{"compound": "InGaNSb", "space_group": "R3m", "method": "HSE06", "calculated band gap [eV]": 0.00}
{"compound": "Hf2In2N", "space_group": "R-3m", "system": "at 12 GPa", "method": "HSE12", "volume [Å³ per atom]": 17.2}
{"compound": "Sr2GaSi3", "space_group": "Pmm2", "method": "PBEsol", "remark": "without LO-TO splitting", "highest zone-center phonon frequency [cm⁻¹]": 425}
{"compound": "B5Bi2As2Sb", "space_group": "R3m", "system": "+1% biaxial strain in the (0001) plane", "method": "MACE-MPA-0 (machine-learned potential)", "remark": "without LO-TO splitting", "highest zone-center phonon frequency [cm⁻¹]": 495}
{"compound": "BaPdO3", "space_group": "P6322", "method": "HSE06", "volume [Å³ per atom]": 16.9}
{"compound": "Nd3SrN", "space_group": "Pm-3m", "method": "HSE06", "calculated band gap [eV]": 0.00}
{"compound": "SrTiO3", "space_group": "Imma", "method": "HSE06", "calculated band gap [eV]": 3.38, "measured": "SrTiO3 (perovskite): band gap 3.2 eV (approximate value)"}
{"compound": "ordered Sn0.5Si0.5O2", "space_group": "Pmmm", "method": "MACE-MPA-0+D3(BJ) (machine-learned potential)", "formation energy [eV per atom]": -2.19}
{"compound": "Ga2MoWO8F2", "space_group": "P-4m2", "system": "+0.8% uniaxial strain along [100]", "method": "r²SCAN", "volume [Å³ per atom]": 13.1}
{"compound": "L21 GdPd2In", "system": "-1% biaxial strain in the (001) plane", "method": "PBEsol+U+SOC", "density of states within about 0.2 eV of the Fermi level [states/eV per atom]": 0.563, "largest spin moment on one atom [μB]": 6.882, "largest orbital moment on one atom, in size [μB]": 0.002}
{"compound": "ordered Rb0.5K0.5TlBr1.5Cl0.5", "space_group": "Pm", "method": "HSE06", "formation energy [eV per atom]": -1.48}
{"compound": "AlSi2HS", "space_group": "P3m1", "system": "on the lattice of GaSi2HS", "method": "HSE06", "calculated band gap [eV]": 1.89}
{"compound": "Pd2Si", "space_group": "P-62m", "method": "HSE06", "calculated band gap [eV]": 0.00, "measured": "band gap 0 eV (a metal, no gap)"}
{"compound": "BaCuSn", "space_group": "P63/mmc", "method": "vdW-DF-C09", "formation energy [eV per atom]": -0.40}
{"compound": "Ti6PdSb2", "space_group": "P-62m", "method": "PET-OMAD-S (machine-learned potential)", "shear modulus (Hill average) [GPa]": 51.88, "Young's modulus (Hill average) [GPa]": 136.6, "elastic constant C11 [GPa]": 200.3, "elastic constant C12 [GPa]": 89.95, "elastic constant C13 [GPa]": 103.1, "elastic constant C33 [GPa]": 138.6}
{"compound": "FeGa2Si", "space_group": "P63/mmc", "system": "-1.2% biaxial strain in the (0001) plane", "method": "r2SCAN+rVV10+SOC", "density of states within about 0.2 eV of the Fermi level [states/eV per atom]": 0.358, "energy relative to the unstrained cell [meV/atom]": 4.848, "mean in-plane stress, positive in tension [GPa]": -5.016}